First-principles data

orthorhombic SSeZr (Imma), (110) face, 5.3 Å film | DFT-PBE | E_surf: 0.40 J m⁻²